Relaxed structures from a DFT study of Pb on Te's site in free-standing monolayer 2H-MoTe2

They can include metastable forms and reference structures, such as a clean host or a free molecule. Learned potentials proposed many of the starting structures, and made any amorphous part.

A slab (Mo36PbTe71, charge +2), relaxed in r2SCAN+rVV10:
108
Lattice="21.2375 0 0 -10.6187 18.3922 0 0 0 20" pbc="T T F"
Te 0 2.043 7.772
Te 3.52 2.076 7.958
Te 7.079 2.056 8.023
Te 10.618 2.051 8.043
Te 14.158 2.057 8.022
Te 17.717 2.076 7.959
Te -1.79 5.074 7.958
Te 1.79 5.074 7.957
Te 5.319 5.113 8.025
Te 8.854 5.114 8.042
Te 12.384 5.114 8.043
Te 15.919 5.113 8.026
Te -3.552 8.166 8.022
Te 0 8.159 8.018
Te 3.552 8.166 8.021
Te 7.088 8.174 8.042
Te 14.151 8.174 8.042
Te -5.318 11.234 8.044
Te -1.775 11.233 8.027
Te 1.775 11.233 8.026
Te 5.318 11.234 8.043
Te 8.852 11.231 8.042
Te 12.386 11.231 8.043
Te -7.092 14.296 8.024
Te -3.548 14.303 8.028
Te -0.001 14.304 8.035
Te 3.547 14.303 8.027
Te 7.092 14.297 8.023
Te 10.619 14.293 8.027
Te -8.889 17.368 7.961
Te -5.322 17.376 8.019
Te -1.773 17.376 8.027
Te 1.772 17.376 8.027
Te 5.321 17.376 8.018
Te 8.888 17.369 7.96
Te 10.619 8.173 8.051
Mo -0.001 0.164 9.695
Mo -1.629 2.983 9.693
Mo 1.629 2.984 9.693
Mo 3.461 0.045 9.757
Mo 7.064 0.017 9.816
Mo 10.618 0.001 9.829
Mo 14.174 0.017 9.815
Mo 17.775 0.044 9.756
Mo 5.27 3.06 9.804
Mo 8.836 3.073 9.837
Mo 12.401 3.072 9.837
Mo 15.966 3.059 9.804
Mo 0 6.039 9.755
Mo -3.516 6.098 9.804
Mo 3.516 6.099 9.803
Mo 7.081 6.13 9.837
Mo 10.619 6.13 9.848
Mo 14.158 6.13 9.838
Mo -1.778 9.172 9.815
Mo 1.778 9.172 9.814
Mo 5.31 9.18 9.836
Mo 8.85 9.195 9.848
Mo 12.388 9.194 9.848
Mo 15.927 9.18 9.837
Mo 0 12.246 9.823
Mo -3.542 12.259 9.829
Mo 3.542 12.259 9.828
Mo 7.092 12.266 9.837
Mo 10.619 12.259 9.839
Mo 14.145 12.267 9.838
Mo -5.334 15.33 9.817
Mo -1.782 15.333 9.824
Mo 1.782 15.332 9.823
Mo 5.333 15.33 9.816
Mo -8.865 15.361 9.806
Mo 8.865 15.361 9.805
Te 3.426 2.044 11.555
Te 7.045 2.048 11.618
Te 10.618 2.043 11.626
Te 14.192 2.047 11.618
Te 17.811 2.044 11.555
Te -1.714 5.01 11.555
Te 1.715 5.011 11.554
Te 5.294 5.099 11.61
Te 8.844 5.106 11.643
Te 12.393 5.105 11.643
Te 15.944 5.098 11.611
Te -3.526 8.141 11.618
Te 0 8.107 11.574
Te 3.527 8.141 11.617
Te 7.075 8.17 11.642
Te 10.619 8.173 11.647
Te 14.163 8.17 11.643
Te -5.31 11.237 11.627
Te -1.769 11.22 11.618
Te 1.769 11.221 11.617
Te 5.31 11.237 11.626
Te 8.849 11.243 11.643
Te 12.388 11.243 11.643
Te -7.1 14.33 11.619
Te -3.555 14.313 11.618
Te 0 14.304 11.612
Te 3.554 14.313 11.617
Te 7.1 14.33 11.618
Te 10.619 14.321 11.612
Te -5.367 17.403 11.576
Te -1.786 17.378 11.618
Te 1.785 17.377 11.617
Te 5.366 17.402 11.575
Te -8.906 17.466 11.556
Te 8.905 17.466 11.556
Pb -0.001 2.04 12.228

A slab (Mo36PbTe71, net moment 2 μB), relaxed in r2SCAN+rVV10:
108
Lattice="21.2375 0 0 -10.6187 18.3922 0 0 0 20" pbc="T T F"
Te 0.001 2.045 7.916
Te 3.542 2.051 8
Te 17.696 2.051 8.002
Te -1.778 5.108 8
Te 1.778 5.107 8.001
Te 5.313 5.11 8.049
Te 0 8.177 8.043
Te 10.619 14.3 8.05
Te -8.855 17.363 8.001
Te -5.308 17.369 8.044
Te 5.307 17.369 8.044
Te 8.855 17.365 8.001
Te 7.082 2.047 8.052
Te 10.619 2.046 8.066
Te 14.156 2.047 8.052
Te 8.851 5.11 8.066
Te 12.387 5.11 8.067
Te 15.925 5.11 8.052
Te -3.544 8.175 8.052
Te 3.544 8.175 8.052
Te 7.082 8.175 8.066
Te 10.619 8.174 8.073
Te 14.156 8.174 8.066
Te -5.312 11.238 8.066
Te -1.771 11.242 8.055
Te 1.771 11.242 8.056
Te 5.312 11.238 8.066
Te 8.85 11.237 8.066
Te 12.388 11.236 8.067
Te -7.081 14.3 8.052
Te -3.539 14.303 8.056
Te 0 14.305 8.061
Te 3.539 14.303 8.056
Te 7.081 14.301 8.053
Te -1.768 17.371 8.056
Te 1.768 17.37 8.056
Mo 0.001 0.07 9.747
Mo -1.71 3.033 9.747
Mo 1.711 3.032 9.747
Mo 3.514 0.013 9.807
Mo 7.075 0.003 9.843
Mo 14.163 0.003 9.844
Mo 17.723 0.013 9.807
Mo 5.29 3.062 9.83
Mo 15.947 3.061 9.831
Mo -3.526 6.115 9.831
Mo 0 6.104 9.807
Mo 3.527 6.115 9.83
Mo -1.77 9.192 9.843
Mo 1.771 9.191 9.843
Mo -8.856 15.344 9.83
Mo -5.314 15.328 9.843
Mo 5.313 15.329 9.843
Mo 8.857 15.345 9.831
Mo 8.844 3.066 9.857
Mo 12.395 3.066 9.858
Mo 7.077 6.129 9.856
Mo 10.619 6.129 9.865
Mo 14.161 6.129 9.857
Mo -5.308 9.19 9.858
Mo 5.307 9.19 9.857
Mo 8.848 9.197 9.865
Mo 12.39 9.196 9.865
Mo -7.083 12.265 9.858
Mo -3.538 12.262 9.854
Mo 0 12.258 9.852
Mo 3.539 12.262 9.854
Mo 7.083 12.265 9.858
Mo 10.619 12.264 9.857
Mo -1.773 15.329 9.852
Mo 1.774 15.328 9.852
Mo 0 18.39 9.854
Te 3.467 2.043 11.598
Te 7.055 2.044 11.637
Te 10.619 2.042 11.649
Te 14.183 2.043 11.639
Te 17.773 2.044 11.597
Te -1.732 5.046 11.598
Te 1.734 5.046 11.598
Te 5.292 5.098 11.633
Te 15.946 5.098 11.633
Te 0 8.145 11.619
Te -3.527 8.153 11.638
Te 3.528 8.152 11.637
Te -5.308 11.24 11.649
Te -1.769 11.231 11.645
Te 1.769 11.231 11.645
Te 5.308 11.24 11.649
Te -7.092 14.326 11.638
Te -3.546 14.31 11.645
Te 0 14.305 11.644
Te 3.547 14.31 11.645
Te 7.092 14.326 11.638
Te 10.618 14.325 11.633
Te -8.886 17.432 11.598
Te -5.336 17.385 11.618
Te -1.778 17.374 11.645
Te 1.778 17.373 11.645
Te 5.336 17.385 11.619
Te 8.886 17.434 11.597
Te 8.843 5.105 11.656
Te 12.395 5.105 11.656
Te 7.073 8.17 11.655
Te 10.619 8.174 11.66
Te 14.164 8.17 11.657
Te 8.849 11.246 11.656
Te 12.389 11.246 11.656
Pb 0.004 2.046 12.084

A slab (Mo36PbTe71), relaxed in r2SCAN+rVV10:
108
Lattice="21.2375 0 0 -10.6187 18.3922 0 0 0 20" pbc="T T F"
Te 0.015 2.053 7.902
Te 7.082 2.048 8.04
Te 10.619 2.044 8.043
Te 14.151 2.043 8.036
Te 17.678 2.04 7.971
Te 3.556 2.061 8
Te 1.794 5.109 8.003
Te 5.326 5.118 8.025
Te 8.859 5.112 8.041
Te 12.395 5.11 8.044
Te 15.939 5.096 8.046
Te -3.534 8.147 8.049
Te 0.002 8.158 8.032
Te 3.546 8.173 8.039
Te 7.087 8.181 8.042
Te 10.627 8.18 8.048
Te -1.777 11.226 8.048
Te 1.766 11.233 8.04
Te 5.31 11.24 8.043
Te 8.853 11.246 8.045
Te -3.554 14.305 8.049
Te -0.011 14.298 8.042
Te 3.529 14.297 8.035
Te 7.077 14.3 8.038
Te 10.614 14.323 8.048
Te -5.319 17.378 8.031
Te -1.777 17.369 8.039
Te 1.757 17.364 8.034
Te 5.291 17.36 8.03
Te 8.837 17.357 7.974
Te -1.751 5.037 8.056
Te 14.166 8.17 8.055
Te -5.316 11.236 8.054
Te 12.388 11.25 8.056
Te -7.1 14.325 8.051
Te -8.901 17.425 8.061
Mo 7.071 0 9.831
Mo 14.147 -0.001 9.825
Mo 17.72 0.014 9.79
Mo 3.552 0.056 9.815
Mo 21.065 0.137 9.756
Mo 19.493 2.851 9.754
Mo 1.744 3.042 9.763
Mo 15.953 3.036 9.825
Mo 5.304 3.082 9.82
Mo 8.852 3.069 9.836
Mo 12.392 3.066 9.837
Mo 0.051 6.107 9.815
Mo 3.553 6.118 9.82
Mo 7.089 6.135 9.833
Mo 10.626 6.132 9.839
Mo 14.166 6.116 9.843
Mo 17.709 6.093 9.835
Mo -5.298 9.185 9.847
Mo -1.763 9.172 9.838
Mo 1.767 9.186 9.83
Mo 5.313 9.196 9.836
Mo 8.854 9.203 9.84
Mo 12.393 9.199 9.845
Mo -7.083 12.278 9.848
Mo -3.545 12.257 9.842
Mo -0.003 12.253 9.836
Mo 3.535 12.258 9.834
Mo 7.082 12.265 9.838
Mo 10.61 12.277 9.845
Mo -5.326 15.344 9.839
Mo -1.777 15.328 9.836
Mo 1.764 15.323 9.831
Mo 5.303 15.318 9.826
Mo 8.837 15.365 9.826
Mo 12.362 15.356 9.837
Mo -0.005 18.389 9.834
Te -1.705 4.968 11.548
Te -8.936 17.501 11.547
Te 7.066 2.049 11.62
Te 10.618 2.041 11.629
Te 14.168 2.036 11.623
Te 17.737 1.992 11.631
Te 3.501 2.071 11.611
Te 1.775 5.056 11.607
Te 5.316 5.112 11.623
Te 8.853 5.11 11.631
Te 12.393 5.104 11.636
Te 15.944 5.081 11.63
Te -3.521 8.137 11.634
Te 0.007 8.142 11.623
Te 3.538 8.159 11.621
Te 7.082 8.177 11.631
Te 10.622 8.176 11.635
Te 14.166 8.166 11.636
Te -5.312 11.238 11.637
Te -1.771 11.224 11.629
Te 1.767 11.228 11.627
Te 5.307 11.24 11.63
Te 8.847 11.246 11.638
Te 12.386 11.251 11.636
Te -7.101 14.34 11.636
Te -3.552 14.31 11.629
Te -0.006 14.3 11.627
Te 3.535 14.303 11.626
Te 7.078 14.318 11.624
Te 10.603 14.335 11.633
Te -5.331 17.391 11.625
Te -1.78 17.373 11.628
Te 1.766 17.366 11.626
Te 5.318 17.376 11.597
Te 8.823 17.434 11.632
Pb 0.051 2.07 12.098

A slab (Mo36PbTe71, charge +1, net moment 1 μB), relaxed in r2SCAN+rVV10:
108
Lattice="21.2375 0 0 -10.6187 18.3922 0 0 0 20" pbc="T T F"
Te 0.016 2.048 7.845
Te 10.62 2.048 8.035
Te 3.541 2.064 7.968
Te 7.08 2.051 8.023
Te 14.16 2.051 8.024
Te 17.709 2.062 7.974
Te -1.77 5.062 8.007
Te 1.79 5.109 7.96
Te 5.318 5.115 8.021
Te 8.854 5.112 8.03
Te 12.39 5.111 8.034
Te 15.93 5.104 8.032
Te -3.543 8.157 8.034
Te 0 8.163 8.023
Te 3.547 8.176 8.021
Te 7.085 8.178 8.03
Te 10.622 8.176 8.038
Te 14.159 8.172 8.04
Te -5.317 11.236 8.043
Te -1.777 11.232 8.032
Te 1.769 11.236 8.027
Te 5.313 11.24 8.034
Te 8.851 11.239 8.033
Te 12.386 11.241 8.04
Te -7.097 14.311 8.034
Te -3.552 14.305 8.033
Te -0.006 14.303 8.034
Te 3.538 14.303 8.024
Te 7.084 14.3 8.023
Te 10.614 14.306 8.031
Te -8.891 17.39 8.006
Te -5.324 17.378 8.025
Te -1.777 17.374 8.028
Te 1.767 17.372 8.025
Te 5.311 17.371 8.021
Te 8.864 17.363 7.964
Mo 21.152 0.137 9.727
Mo -1.67 2.927 9.73
Mo 1.703 3.047 9.715
Mo 3.498 0.042 9.787
Mo 7.066 0.012 9.818
Mo 10.616 0 9.824
Mo 14.162 0.01 9.816
Mo 17.754 0.027 9.773
Mo 5.288 3.068 9.804
Mo 8.843 3.071 9.827
Mo 12.398 3.07 9.829
Mo 15.961 3.051 9.813
Mo 0.02 6.076 9.784
Mo 3.528 6.117 9.802
Mo 7.084 6.135 9.824
Mo 10.621 6.13 9.832
Mo 14.161 6.124 9.833
Mo 17.713 6.095 9.819
Mo -1.771 9.178 9.823
Mo 1.775 9.183 9.817
Mo 5.311 9.19 9.826
Mo 8.85 9.198 9.832
Mo 12.39 9.196 9.836
Mo 15.931 9.183 9.836
Mo -3.543 12.26 9.83
Mo -0.002 12.252 9.824
Mo 3.538 12.261 9.824
Mo 7.087 12.266 9.828
Mo 10.612 12.265 9.832
Mo 14.148 12.271 9.836
Mo -5.328 15.337 9.824
Mo -1.781 15.332 9.825
Mo 1.774 15.33 9.821
Mo 5.319 15.324 9.815
Mo 8.849 15.361 9.811
Mo 12.363 15.354 9.818
Te 10.618 2.044 11.619
Te 14.179 2.043 11.615
Te 17.775 2.02 11.589
Te 3.461 2.064 11.576
Te 7.055 2.051 11.613
Te -1.71 5 11.557
Te 1.748 5.047 11.583
Te 5.302 5.108 11.604
Te 8.847 5.109 11.626
Te 12.39 5.106 11.63
Te 15.939 5.093 11.618
Te -3.526 8.143 11.621
Te 0.004 8.131 11.594
Te 3.535 8.155 11.612
Te 7.078 8.174 11.626
Te 10.619 8.174 11.629
Te 14.161 8.169 11.631
Te -5.312 11.238 11.625
Te -1.771 11.227 11.62
Te 1.769 11.228 11.616
Te 5.309 11.24 11.618
Te 8.847 11.242 11.63
Te 12.385 11.244 11.631
Te -7.101 14.332 11.621
Te -3.553 14.312 11.62
Te -0.003 14.305 11.613
Te 3.544 14.309 11.615
Te 7.087 14.321 11.615
Te 10.608 14.321 11.616
Te -5.348 17.397 11.596
Te -1.783 17.377 11.617
Te 1.775 17.374 11.615
Te 5.342 17.388 11.582
Te 8.863 17.44 11.596
Te -8.922 17.472 11.556
Pb 0.011 2.046 12.155

A slab (Mo36PbTe71, charge +2), relaxed in HSE06:
108
Lattice="21.0747 0 0 -10.5374 18.2512 0 0 0 20" pbc="T T F"
Te 0 2.029 7.773
Te 3.491 2.063 7.939
Te 17.585 2.063 7.94
Te -1.774 5.034 7.939
Te 1.775 5.034 7.939
Te -8.822 17.24 7.939
Te 8.822 17.24 7.939
Te 7.022 2.043 7.992
Te 10.538 2.037 8.01
Te 14.053 2.043 7.992
Te 5.276 5.075 7.997
Te 8.785 5.076 8.004
Te 12.29 5.076 8.005
Te 15.799 5.075 7.997
Te -3.523 8.102 7.992
Te 0 8.097 7.992
Te 3.523 8.102 7.992
Te 7.032 8.112 8.004
Te 10.538 8.112 8.013
Te 14.044 8.112 8.004
Te -5.276 11.15 8.01
Te -1.761 11.148 7.994
Te 1.761 11.148 7.994
Te 5.276 11.15 8.01
Te 8.784 11.148 8.004
Te 12.291 11.148 8.004
Te -7.039 14.192 7.992
Te -3.52 14.195 7.994
Te 0 14.196 8.004
Te 3.521 14.195 7.994
Te 7.039 14.192 7.992
Te 10.538 14.187 7.997
Te -5.282 17.246 7.993
Te -1.759 17.245 7.994
Te 1.76 17.245 7.994
Te 5.282 17.246 7.993
Mo 3.435 0.045 9.729
Mo 17.64 0.045 9.73
Mo 0 0.152 9.676
Mo -1.625 2.967 9.676
Mo 1.626 2.967 9.675
Mo 0 5.995 9.729
Mo 7.012 0.019 9.778
Mo 10.538 0.001 9.788
Mo 14.063 0.019 9.778
Mo 5.231 3.04 9.772
Mo 15.844 3.04 9.772
Mo 8.768 3.051 9.795
Mo 12.308 3.051 9.795
Mo -3.491 6.053 9.772
Mo 3.492 6.053 9.771
Mo 7.027 6.085 9.795
Mo 10.538 6.083 9.801
Mo 14.048 6.086 9.795
Mo -1.766 9.106 9.778
Mo 1.766 9.106 9.778
Mo 5.27 9.11 9.794
Mo 8.78 9.127 9.801
Mo 12.295 9.127 9.801
Mo 15.805 9.11 9.794
Mo -3.513 12.168 9.787
Mo 0 12.153 9.783
Mo 3.513 12.168 9.787
Mo 7.04 12.175 9.794
Mo 10.537 12.166 9.795
Mo 14.035 12.175 9.794
Mo -8.797 15.244 9.772
Mo -5.291 15.212 9.778
Mo -1.769 15.218 9.783
Mo 1.77 15.218 9.783
Mo 5.291 15.212 9.778
Mo 8.798 15.243 9.772
Te 3.412 2.027 11.524
Te 17.664 2.027 11.524
Te -1.704 4.984 11.525
Te 1.705 4.984 11.524
Te 0 8.055 11.532
Te -8.83 17.326 11.524
Te -5.318 17.266 11.533
Te 5.318 17.266 11.533
Te 8.83 17.325 11.524
Te 6.996 2.034 11.573
Te 10.538 2.03 11.575
Te 14.079 2.034 11.573
Te 5.26 5.065 11.569
Te 8.779 5.07 11.592
Te 12.296 5.07 11.591
Te 15.815 5.065 11.569
Te -3.502 8.085 11.573
Te 3.503 8.084 11.573
Te 7.024 8.11 11.591
Te 10.538 8.112 11.591
Te 14.052 8.11 11.591
Te -1.756 11.139 11.571
Te 1.756 11.139 11.571
Te -5.27 11.153 11.575
Te 5.271 11.153 11.575
Te 8.782 11.156 11.591
Te 12.293 11.156 11.591
Te -7.044 14.218 11.573
Te -3.525 14.204 11.571
Te 0 14.196 11.563
Te 3.526 14.203 11.571
Te 7.044 14.218 11.573
Te 10.538 14.206 11.569
Te -1.769 17.245 11.572
Te 1.769 17.245 11.572
Pb 0 2.027 12.227

A slab (Mo36PbTe71, charge +1, net moment 1 μB), relaxed in HSE06:
108
Lattice="21.0747 0 0 -10.5374 18.2512 0 0 0 20" pbc="T T F"
Te 0.013 2.019 7.846
Te 1.776 5.07 7.946
Te 8.79 17.219 7.946
Te 7.02 2.039 8.022
Te 10.539 2.035 8.035
Te 14.058 2.039 8.023
Te 17.59 2.049 7.985
Te 3.497 2.05 7.981
Te -1.761 5.035 7.984
Te 5.275 5.076 8.017
Te 8.785 5.072 8.031
Te 12.296 5.072 8.034
Te 15.809 5.068 8.025
Te -3.518 8.099 8.021
Te 0 8.108 8.012
Te 3.521 8.114 8.01
Te 7.031 8.113 8.023
Te 10.541 8.109 8.035
Te 14.049 8.107 8.033
Te -5.274 11.148 8.034
Te 8.783 11.147 8.022
Te 12.293 11.148 8.029
Te -1.762 11.152 8.019
Te 1.756 11.155 8.014
Te 5.271 11.152 8.024
Te -7.036 14.194 8.02
Te -3.521 14.197 8.023
Te -0.005 14.199 8.025
Te 3.511 14.195 8.014
Te 7.027 14.186 8.01
Te 10.534 14.186 8.016
Te -8.807 17.238 7.979
Te -5.28 17.244 8.016
Te -1.762 17.245 8.024
Te 1.755 17.244 8.021
Te 5.271 17.239 8.013
Mo 21.011 0.084 9.705
Mo -1.62 2.964 9.719
Mo 1.648 3.055 9.706
Mo 3.47 0.024 9.773
Mo 7.01 0.011 9.807
Mo 10.536 0.002 9.814
Mo 14.058 0.01 9.804
Mo 17.618 0.015 9.761
Mo 8.772 3.047 9.819
Mo 12.307 3.046 9.821
Mo 15.844 3.038 9.803
Mo 5.243 3.051 9.795
Mo 0.015 6.027 9.76
Mo -3.491 6.053 9.802
Mo 3.492 6.071 9.789
Mo 7.025 6.089 9.814
Mo 10.54 6.082 9.824
Mo 14.057 6.079 9.822
Mo -1.76 9.114 9.802
Mo 1.764 9.118 9.797
Mo 5.271 9.118 9.81
Mo 8.78 9.126 9.818
Mo 12.297 9.124 9.823
Mo 15.809 9.112 9.819
Mo -3.514 12.168 9.813
Mo -0.001 12.16 9.806
Mo 3.51 12.169 9.806
Mo 7.032 12.169 9.809
Mo 10.532 12.164 9.813
Mo 14.041 12.172 9.817
Mo -5.285 15.217 9.806
Mo -1.767 15.215 9.81
Mo 1.762 15.214 9.807
Mo 5.279 15.206 9.797
Mo 8.782 15.233 9.788
Mo 12.274 15.226 9.794
Te 3.416 2.046 11.541
Te -8.844 17.309 11.542
Te 6.995 2.035 11.596
Te 10.537 2.03 11.602
Te 14.079 2.028 11.598
Te 17.661 2.011 11.551
Te -1.693 4.994 11.551
Te 1.723 5.028 11.571
Te 5.255 5.073 11.587
Te 8.776 5.071 11.609
Te 12.299 5.068 11.613
Te 15.823 5.06 11.6
Te -3.498 8.087 11.596
Te 0.004 8.075 11.561
Te 3.506 8.097 11.588
Te 7.022 8.113 11.607
Te 10.537 8.112 11.61
Te 14.054 8.108 11.612
Te -1.756 11.144 11.594
Te 1.756 11.145 11.591
Te -5.27 11.153 11.6
Te 5.268 11.154 11.593
Te 8.779 11.155 11.606
Te 12.291 11.157 11.608
Te -7.045 14.216 11.594
Te -3.525 14.202 11.597
Te -0.001 14.196 11.59
Te 3.519 14.2 11.592
Te 7.035 14.208 11.588
Te 10.528 14.205 11.585
Te -1.769 17.244 11.597
Te 1.765 17.241 11.596
Te -5.306 17.258 11.576
Te 5.303 17.252 11.562
Te 8.8 17.286 11.57
Pb 0.023 2.011 12.154

A slab (Mo36PbTe71, net moment 2 μB), relaxed in HSE06:
108
Lattice="21.0747 0 0 -10.5374 18.2512 0 0 0 20" pbc="T T F"
Te 0 2.029 7.919
Te 3.514 2.035 7.995
Te 7.025 2.032 8.039
Te 10.537 2.031 8.049
Te 14.049 2.032 8.039
Te 17.561 2.035 7.995
Te -1.763 5.068 7.995
Te 1.764 5.068 7.995
Te 5.27 5.071 8.039
Te 8.782 5.071 8.048
Te 12.293 5.071 8.048
Te 15.804 5.071 8.039
Te -3.516 8.11 8.039
Te 0 8.112 8.034
Te 3.516 8.11 8.039
Te 7.026 8.112 8.048
Te 14.048 8.112 8.048
Te -5.271 11.152 8.049
Te -1.758 11.154 8.04
Te 1.757 11.154 8.04
Te 5.271 11.152 8.049
Te 8.782 11.152 8.048
Te 12.293 11.152 8.048
Te -7.028 14.193 8.039
Te -3.513 14.194 8.04
Te 0 14.196 8.045
Te 3.512 14.194 8.04
Te 7.028 14.193 8.039
Te 10.537 14.193 8.039
Te -8.787 17.232 7.995
Te -5.269 17.237 8.034
Te -1.755 17.238 8.04
Te 1.755 17.238 8.04
Te 5.268 17.237 8.033
Te 8.787 17.232 7.995
Te 10.537 8.112 8.053
Mo 0 0.063 9.738
Mo -1.702 3.011 9.738
Mo 1.702 3.011 9.738
Mo 3.49 0.013 9.795
Mo 7.022 0.003 9.823
Mo 14.053 0.003 9.823
Mo 17.584 0.012 9.795
Mo 5.251 3.038 9.814
Mo 8.775 3.044 9.834
Mo 12.299 3.043 9.834
Mo 15.823 3.038 9.814
Mo -3.501 6.07 9.814
Mo 0 6.059 9.795
Mo 3.501 6.071 9.814
Mo 7.024 6.083 9.833
Mo 10.537 6.082 9.838
Mo 14.051 6.083 9.833
Mo -5.267 9.12 9.834
Mo -1.758 9.122 9.823
Mo 1.758 9.122 9.823
Mo 5.267 9.12 9.834
Mo 8.78 9.127 9.838
Mo 12.295 9.126 9.838
Mo -7.029 12.171 9.834
Mo -3.511 12.168 9.831
Mo 0 12.164 9.829
Mo 3.511 12.168 9.831
Mo 7.029 12.171 9.834
Mo 10.537 12.169 9.833
Mo -8.787 15.226 9.814
Mo -5.273 15.21 9.823
Mo -1.76 15.212 9.829
Mo 1.76 15.211 9.829
Mo 5.272 15.21 9.823
Mo 8.787 15.226 9.814
Mo 0 18.249 9.831
Te 3.448 2.027 11.58
Te 7.004 2.029 11.611
Te 10.537 2.027 11.617
Te 14.07 2.029 11.611
Te 17.627 2.027 11.579
Te -1.723 5.015 11.58
Te 1.723 5.015 11.58
Te 5.255 5.062 11.606
Te 8.777 5.068 11.624
Te 12.298 5.068 11.623
Te 15.819 5.062 11.606
Te -3.503 8.094 11.611
Te 0 8.088 11.594
Te 3.503 8.094 11.611
Te 7.021 8.109 11.623
Te 10.537 8.112 11.624
Te 14.054 8.109 11.624
Te -1.756 11.147 11.615
Te 1.755 11.147 11.615
Te -5.268 11.154 11.617
Te 5.268 11.154 11.617
Te 8.781 11.158 11.623
Te 12.293 11.158 11.623
Te -7.036 14.212 11.611
Te -3.518 14.199 11.615
Te 0 14.196 11.613
Te 3.518 14.199 11.615
Te 7.035 14.213 11.61
Te 10.537 14.21 11.606
Te -5.29 17.249 11.594
Te -1.763 17.24 11.615
Te 1.762 17.24 11.615
Te 5.289 17.249 11.594
Te -8.813 17.293 11.58
Te 8.812 17.293 11.58
Pb 0.001 2.028 12.081

A slab (Mo36PbTe71), relaxed in HSE06:
108
Lattice="21.0747 0 0 -10.5374 18.2512 0 0 0 20" pbc="T T F"
Te 0.012 2.035 7.902
Te 3.529 2.047 8.004
Te 7.031 2.035 8.043
Te 10.539 2.031 8.045
Te 14.043 2.032 8.034
Te 17.544 2.028 7.966
Te 1.781 5.072 8.006
Te 5.292 5.083 8.026
Te 8.796 5.077 8.049
Te 15.815 5.063 8.049
Te 0.001 8.101 8.035
Te 3.521 8.113 8.043
Te 7.038 8.121 8.05
Te 1.751 11.148 8.042
Te 5.272 11.153 8.045
Te -0.013 14.187 8.044
Te 3.5 14.184 8.031
Te 7.026 14.188 8.035
Te 10.536 14.208 8.049
Te -5.275 17.243 8.033
Te -1.763 17.235 8.041
Te 1.741 17.231 8.031
Te 5.247 17.225 8.019
Te 8.772 17.224 7.968
Te -1.737 5.003 8.061
Te 12.301 5.075 8.052
Te -3.508 8.089 8.059
Te 10.55 8.119 8.061
Te 14.058 8.11 8.07
Te -5.275 11.15 8.068
Te -1.765 11.141 8.058
Te 8.79 11.158 8.052
Te 12.296 11.162 8.071
Te -7.043 14.211 8.059
Te -3.528 14.193 8.058
Te -8.829 17.288 8.063
Mo 20.903 0.131 9.746
Mo 19.342 2.829 9.745
Mo 7.018 0 9.825
Mo 10.533 -0.002 9.827
Mo 14.038 -0.001 9.811
Mo 17.581 0.012 9.772
Mo 3.529 0.055 9.808
Mo 1.726 3.02 9.759
Mo 8.787 3.047 9.832
Mo 12.299 3.044 9.832
Mo 15.833 3.015 9.815
Mo 5.266 3.064 9.814
Mo 17.57 6.048 9.833
Mo 0.053 6.067 9.809
Mo 3.532 6.071 9.814
Mo 7.037 6.09 9.832
Mo 10.548 6.087 9.843
Mo 14.059 6.068 9.846
Mo -1.748 9.102 9.839
Mo 1.753 9.117 9.826
Mo 5.275 9.128 9.833
Mo 8.789 9.134 9.844
Mo -3.518 12.164 9.847
Mo -0.002 12.16 9.834
Mo 3.509 12.165 9.827
Mo 7.03 12.171 9.833
Mo 10.528 12.184 9.846
Mo -5.285 15.228 9.838
Mo -1.762 15.211 9.834
Mo 1.751 15.206 9.822
Mo 5.262 15.2 9.811
Mo 8.773 15.248 9.816
Mo 12.267 15.234 9.833
Mo -5.256 9.115 9.854
Mo 12.299 9.129 9.854
Mo -7.027 12.184 9.854
Te -1.691 4.934 11.532
Te -8.863 17.364 11.53
Te 7.013 2.035 11.606
Te 10.539 2.025 11.617
Te 14.064 2.018 11.604
Te 17.6 1.97 11.61
Te 3.479 2.056 11.595
Te 1.765 5.023 11.593
Te 15.824 5.038 11.621
Te 5.277 5.074 11.614
Te 8.786 5.07 11.624
Te 12.3 5.062 11.631
Te -3.491 8.073 11.63
Te 0.011 8.081 11.615
Te 3.512 8.097 11.608
Te 7.028 8.115 11.624
Te 10.541 8.114 11.635
Te 14.06 8.101 11.635
Te -1.754 11.139 11.623
Te 1.757 11.143 11.616
Te -5.269 11.153 11.637
Te 5.267 11.157 11.617
Te 8.778 11.163 11.631
Te 12.289 11.168 11.635
Te -7.047 14.234 11.63
Te -3.523 14.204 11.622
Te -0.003 14.194 11.615
Te 3.51 14.195 11.608
Te 7.023 14.213 11.605
Te 10.519 14.228 11.622
Te -1.764 17.242 11.616
Te 1.755 17.235 11.608
Te 5.276 17.242 11.573
Te -5.288 17.261 11.615
Te 8.75 17.301 11.61
Pb 0.048 2.054 12.098
